Computed values

antiparallel bilayer of CdI2-type PbCl2 on InSe in AbbA BaC stacking, registry given bottom first, anions in caps, strained to a shared lattice constant a
functional: r2SCAN+rVV10
remark: not checked against measurements
valence band maximum with respect to the top-side vacuum level, at 0.19 of the Γ→K distance: -6.089 eV
contribution of layer 1 from the bottom to the valence band maximum: 96 %
contribution of layer 2 from the bottom to the valence band maximum: 4 %
CBM energy at the Γ point referenced to the top-surface vacuum level: -4.355 eV
proportion of the conduction-band-edge state localised in layer 1 from the bottom: 91 %
proportion of the conduction-band-edge state localised in layer 2 from the bottom: 9 %

a-InGaZnO (In:Ga:Zn = 3:2:1), O atom (bonded to 1 In and 2 Ga at 1.86 to 2.17 Å), defect-free, melt-quenched sample 1
functional: LAK on r2SCAN geometries
remark: such values missed their lab check; a learned potential made the glass
¹⁷O quadrupolar coupling constant C_Q: 4.89 MHz

bare Si(100), with buckled dimers (p(2×2)), surface Si atom (bonded to 3 Si, and to C of the adsorbate; 0.3 Å below the adsorbate-free surface's top heavy atom) beside reacted AlMe2(OiPr) (split into C4H10AlO (on Si) and CH3 (on Si)), coverage 0.85 per nm²
functional: PBEsol ΔSCF on r2SCAN+rVV10 geometries
remark: its lab check passed, but had no case like this; other products may be lower
Si 2p3/2 binding energy (referenced to the vacuum level of the adsorbate-free surface, calibrated to one measured line): 104.52 eV
Si 2p3/2 chemical shift referenced to the substrate's own Si 2p3/2 line: 0.18 eV

MoO2(acac)2 adsorbed on Mo(110) precovered with 4.6 H per nm², 1.75 nm² cell, acac: acetylacetonate
functional: rev-vdW-DF2
remark: an adsorbed state may be short-lived
shortest bond from adsorbate Mo to surface Mo: 2.57 angstrom
closest C(ads)–Mo(surf) contact: 2.27 angstrom
closest H(ads)–Mo(surf) contact: 2.17 angstrom
closest O(ads)–Mo(surf) contact: 2.04 angstrom
d_max(C-C) within the adsorbate: 1.53 angstrom
r_max(Mo–O), adsorbate-internal bonds: 2.19 angstrom

the gas-phase reaction InH2(iPr) → InH3 + propene
functional: r2SCAN-D4//PBE0-D3(BJ)
remark: not checked against measurements
ΔrH(298 K): 81.8 kJ/mol

rhombohedral IGZO [R3m], nitrogen incorporated on the oxygen sublattice, ordered structure, O site coordinated by 3 Ga and 1 Zn, neutral charge state, 1 unpaired electron, defect concentration 1×10²⁰ cm⁻³, directionally averaged
functional: HSE06 (partly with r2SCAN force constants) + T-matrix and Boltzmann transport
remark: the same calculation in r2SCAN missed its lab check; leaves out scattering by the defect's spin or reorientation; the real, disordered material conducts heat much less well
lattice thermal conductivity κ_L at room temperature for a boundary mean free path of 20 nm: 5.81 W/m-K
lattice thermal conductivity κ_L at room temperature for a boundary mean free path of 100 nm: 10.5 W/m-K
lattice thermal conductivity κ_L at room temperature for a boundary mean free path of 1000 nm: 17.9 W/m-K

a-InGaZnO (In:Ga:Zn = 1:3:2), Ga atom (neighbours O at 1.82, 1.84 and 1.88 Å; nearest metal Ga at 2.85 Å; 1.9 Å from the defect) with the most spin in its sphere at an O vacancy (charge +1; the missing O was bonded to 3 Ga; nearest metals Ga at 1.7 Å, Ga at 1.9 Å, Ga at 2.2 Å, Ga at 3.4 Å and Ga at 3.5 Å)
functional: LAK on r2SCAN geometries
remark: a learned potential made the glass; this form is never the stable one in HSE06
local s spin magnetization inside the PAW sphere: 0.077 electrons
p-electron spin moment of the atom within its PAW sphere: 0.097 electrons
d component of the site-projected spin magnetisation (PAW sphere): 0.007 electrons

F-adsorbed Si-terminated NiSi2(111) surface of the fluorite phase, 1 F atom per cell, as-cut spacing of 0.78 Å from the top layer to the (Ni) layer below, A = 151 Å² per surface cell
functional: r²SCAN
average interfacial Si-F bond length (added atoms to substrate): 1.60 angstrom

bare Rh(111), surface Rh atom (bonded to 9 Rh, and to Cl of the adsorbate; level with the adsorbate-free surface's top heavy atom; one of 5 alike) beside reacted SiMeCl3 (split into CH3Cl2Si (on Rh) and Cl (on Rh)), coverage 1.01 per nm²
functional: r2SCAN ΔSCF on r2SCAN+rVV10 geometries
remark: its lab check passed, but had no case like this; other products may be lower
rhodium 3d5/2 electron binding energy below the Fermi level after calibration against a single experimental peak: 306.85 eV
Rh 3d5/2 chemical shift referenced to the substrate's own Rh 3d5/2 line: -0.36 eV
initial-state component of the Rh 3d5/2 binding energy shift with respect to the substrate line: -0.42 eV
final-state component of the Rh 3d5/2 CLS (referenced to the substrate line): 0.06 eV

CH3OH on Al/Ni-terminated NiAl(110)
functional: detailed balance with unit sticking on r2SCAN+rVV10//rev-vdW-DF2
remark: the same calculation in rev-vdW-DF2 missed its lab check on binding energies
log10 k_des (s⁻¹) at 200 °C: 7.9
log10 k_des (s⁻¹) at 300 °C: 9.2
log10 k_des (s⁻¹) at 400 °C: 10.1

amorphous In-Ga-Zn oxide (In:Ga:Zn = 1:1:2), O atom (neighbours Ga at 1.85 Å (which has 5 O), In at 2.10 Å (5 O), In at 2.15 Å (6 O), Zn at 2.38 Å (5 O)), defect-free, quenched sample 5
functional: HSE06 ΔSCF on r2SCAN geometries
remark: not checked against measurements; a learned potential made the glass
ΔE_B(O 1s) with respect to the pristine-film O average: -0.13 eV

unsupported (-101) nanosheet comprising 4 cationic layers of m-Hf0.5Zr0.5O2 (P21/c), interleaved Hf and Zr atomic planes, adsorbate-free
functional: r2SCAN+rVV10
remark: not checked against measurements; the film left that phase as it relaxed, and what it became depends on the search
surface excess energy per unit area relative to the parent crystal, averaged over both sides: 1.630 J/m2
E_rel (reference: bulk monoclinic P21/c): 891.1 meV per cation
absolute electrostatic potential energy difference between the vacuum regions on either side of the slab: 0.00 eV

Ruddlesden-Popper phase Sr2TiO4, (001) film at +2% biaxial strain, space group Fmm2
functional: PBEsol
remark: not checked against measurements
strain energy relative to the unstrained cell: 59.1 meV per formula unit
mean of the two in-plane principal stresses (tension taken as positive): 4.6 GPa

the fourth intermediate in the aqueous cleavage of the Si-O bond of Si(OSiH3)2F-OSiH3 (a cluster model of SiO2) by NH3, 3 further explicit waters, etchant at 1 mol/L, associative path; at this point: adduct
functional: B3LYP-D4/C-PCM
silicon–oxygen separation along the bond to the leaving group: 1.965 angstrom
Si–N bond distance (new bond): 1.962 angstrom
bond angle between the newly attached and departing groups: 85 °

sapphire (aluminium oxide), chromium incorporated on the aluminum sublattice, charge state 0, 3 unpaired spins, defect concentration 1e20 cm⁻³
functional: HSE06 (partly with r2SCAN force constants) + T-matrix and Boltzmann transport
remark: the same calculation in r2SCAN missed its lab check; leaves out scattering by the defect's spin or reorientation
⟨τ_ph-def⁻¹⟩ at 2 THz (IFC perturbation only): 0.053 ns⁻¹
⟨τ_ph-def⁻¹⟩ at 3 THz (IFC perturbation only): 0.27 ns⁻¹
⟨τ_ph-def⁻¹⟩ at 4 THz (IFC perturbation only): 0.85 ns⁻¹
⟨τ_ph-def⁻¹⟩ at 6 THz (IFC perturbation only): 4.1 ns⁻¹
⟨τ_ph-def⁻¹⟩ at 8 THz (IFC perturbation only): 10 ns⁻¹
⟨τ_ph-def⁻¹⟩ at 12 THz (IFC perturbation only): 33 ns⁻¹

reaction Ir(Cp)* + O* → Ir(cyclo[CCHCHCHCH])* + OH* on Ir(111)
functional: harmonic transition-state theory on RPBE//rev-vdW-DF2
200 °C forward rate constant per site at unit coverages, log10(k/s⁻¹): -8.9
300 °C forward rate constant per site at unit coverages, log10(k/s⁻¹): -5.2
400 °C forward rate constant per site at unit coverages, log10(k/s⁻¹): -2.5
log10 k_b (s⁻¹ per site, unit coverages) at 300 °C: 9.9